CoMn₂Ni in Pmmm, No. 47, biaxial ε∥ = +2.4%, (010) plane by PBE → lattice constant a 2.572 Å, lattice constant b 3.473 Å, lattice constant c 5.150 Å, density 8.214 g/cm³, mean distance to the nearest neighbour 2.505 Å, shortest distance from Co to its first shell of neighbours 2.496 Å
Nb5C2N3 in Immm, -1.2% biaxial strain in the (001) plane by PBE → lattice constant a 3.102 Å, lattice constant b 4.373 Å, lattice constant c 16.01 Å, density 8.114 g/cm³, mean distance to the nearest neighbour 2.181 Å, shortest distance from N to its first shell of neighbours 2.187 Å
GdO₂Y in R3m, No. 160, biaxial ε∥ = -1%, (0001) plane by PBE → lattice constant a 3.739 Å, lattice constant c 18.63 Å, density 6.144 g/cm³, mean distance to the nearest neighbour 2.277 Å, shortest distance from Gd to its first shell of neighbours 2.332 Å, longest distance from Gd to its first shell of neighbours 2.406 Å
O₄TaTi in Cmmm, No. 65 by PBEsol → lattice constant a 6.624 Å, lattice constant b 6.752 Å, lattice constant c 2.986 Å, density 7.282 g/cm³, mean distance to the nearest neighbour 1.999 Å, shortest distance from O to its first shell of neighbours 1.989 Å